With r2SCAN with independent particles and HSE06's gap, we obtain for Pb3ZnNb2O9 [Cm] (gap: HSE06, wavelength: 589, thickness: 500) a polarization-dependent absorption edge shift of 0.04 eV, an α at λ = 589 nm of 0.00 per μm, a theoretical maximum solar cell efficiency for a film 500 nm thick of 0.1 %, a high-frequency dielectric constant ε_∞ in the independent-particle approximation of 5.59 and a V-number of 21.1. With r2SCAN with independent particles and HSE06's gap, we obtain for NaInW2O8 [P2/c] (gap: HSE06, wavelength: 589, thickness: 500) a polarization-dependent absorption edge shift of 0.07 eV, an α at λ = 589 nm of 0.00 per μm, a theoretical maximum solar cell efficiency for a film 500 nm thick of 0.0 %, a high-frequency dielectric constant ε_∞ in the independent-particle approximation of 4.22 and a V-number of 28.9.